m-HfO2, Re_Hf, net magnetization 1 μB (q = -4), 0 μB (q = -5) by HSE06 (remark: an unsure charge correction; such values missed their lab check) => reorganisation energy λ for q = -4, starting at the q = -5 equilibrium geometry 0.82 eV, Huang-Rhys parameter for charge state -4, from the relaxed geometry of charge state -5 22, ħΩ (charge -4, -4/-5 configuration coordinate) 28 meV, reorganisation energy λ for q = -5, starting at the q = -4 equilibrium geometry 0.77 eV, Huang-Rhys parameter for charge state -5, from the relaxed geometry of charge state -4 21, ħΩ (charge -5, -4/-5 configuration coordinate) 28 meV